Computed values

- P₂OS₂ (No. 12): r²SCAN+D4 (remark: doubtful: it includes the strain energy of another functional's geometry) E_form -0.44 eV per atom